| Crystal | Symmetry | Case | Theory | Result | lab value |
|---|---|---|---|---|---|
| L21 Co2FeAl | - | Sn replacing Al (Sn_Al), 1-in-8 replacement | r2SCAN | lattice constant a 5.698 Å; mean dopant-site bond length (CN = 8) 2.525 Å; atomic volume change ΔΩ/Ω0 2.111 % | - |
| Zr2PS2 | R-3m | - | r²SCAN+D3(BJ) | lattice constant a 3.674 Å; lattice constant c 26.68 Å | - |
| Ga4NP2As | Cm | Te replacing P (Te_P) (site 2 of 2), 1-in-8 replacement | r2SCAN | lattice constant a 12.40 Å; length of lattice vector b 3.786 Å; lattice constant c 6.517 Å; mean dopant-site bond length (CN = 4) 2.622 Å; atomic volume change ΔΩ/Ω0 3.068 % | - |
| Co7Ge3Si | P3m1 | Sb replacing Ge (Sb_Ge) (8-fold site), 16.7% Sb-doped | PBEsol | lattice constant a 3.891 Å; lattice constant c 9.874 Å; mean dopant-site bond length (CN = 8) 2.583 Å; atomic volume change ΔΩ/Ω0 1.612 % | - |
| Sr2Pd4PAs3 | P-4m2 | Si replacing As (Si_As) (5-fold site), 1-in-12 replacement | r2SCAN | lattice constant a 4.422 Å; lattice constant c 9.975 Å; mean dopant-site bond length (CN = 5) 2.418 Å; atomic volume change ΔΩ/Ω0 -0.297 % | - |
| Si2CGe | Pmc2_1 | - | r2SCAN | lattice constant a 3.440 Å; length of lattice vector b 6.092 Å; lattice constant c 5.724 Å; volumetric mass density 3.899 g/cm3; mean nearest-neighbor separation 2.036 Å; average distance between Si and its 2 nearest neighbours 1.960 Å | - |
| ordered Hg0.75Zn0.25Te | Amm2 | Tl replacing Hg (Tl_Hg) (site 1 of 2), 1-in-12 replacement | r2SCAN | lattice constant a 4.570 Å; length of lattice vector b 9.206 Å; lattice constant c 12.96 Å; mean dopant-site bond length (CN = 4) 2.984 Å; atomic volume change ΔΩ/Ω0 1.173 % | - |
| CaSiN2 | Pna2_1 | P replacing N (P_N) (site 1 of 2), 1-in-16 replacement | r2SCAN | lattice constant a 5.270 Å; length of lattice vector b 7.338 Å; lattice constant c 5.340 Å; mean dopant-site bond length (CN = 2) 2.213 Å; atomic volume change ΔΩ/Ω0 4.075 % | - |
| In4P2AsSb | P-4m2 | Sn substituting for Sb, 1 in 4 | r2SCAN | lattice constant a 4.296 Å; lattice constant c 12.42 Å; mean dopant-site bond length (CN = 4) 2.789 Å; atomic volume change ΔΩ/Ω0 0.091 % | - |
| Zr5Sb3S | P6_3/mcm | - | r2SCAN | lattice constant a 8.461 Å; lattice constant c 6.094 Å | - |
| coesite (SiO2) | - | Ge replacing Si (Ge_Si) (site 1 of 2), 1-in-8 replacement | r2SCAN | lattice constant a 7.201 Å; length of lattice vector b 12.51 Å; lattice constant c 7.173 Å; mean dopant-site bond length (CN = 4) 1.727 Å; atomic volume change ΔΩ/Ω0 2.092 % | - |
| KCuH2 | C2/m | - | PBEsol | lattice constant a 11.05 Å; length of lattice vector b 4.617 Å; lattice constant c 5.607 Å | - |
| W2IrCo | P4/mmm | Cu replacing Co (Cu_Co), 1-in-8 replacement | r2SCAN | lattice constant a 3.806 Å; lattice constant c 3.861 Å; mean dopant-site bond length (CN = 12) 2.724 Å; atomic volume change ΔΩ/Ω0 0.323 % | - |
| TiAl2 | Cmmm | Pb substituting for Al (site 3 of 3), 1 in 24 | r2SCAN | lattice constant a 3.939 Å; length of lattice vector b 12.17 Å; lattice constant c 3.998 Å; mean dopant-site bond length (CN = 12) 2.904 Å; atomic volume change ΔΩ/Ω0 1.720 % | - |
| Cs2UO4 | I4/mmm | - | HSE06 | lattice constant a 4.406 Å; lattice constant c 15.08 Å; volumetric mass density 6.440 g/cm3; mean nearest-neighbor separation 2.337 Å; shortest nearest-neighbor distance 1.889 Å | a = 4.38, c = 14.79 Å (K2MgF4 type), density 6.6 g/cm³ (tetragonal, 298 K) |
| CrWCN | P3m1 | S replacing N (S_N), 1-in-9 replacement | r2SCAN | lattice constant a 2.840 Å; lattice constant c 5.444 Å; mean dopant-site bond length (CN = 6) 2.249 Å; atomic volume change ΔΩ/Ω0 2.495 % | - |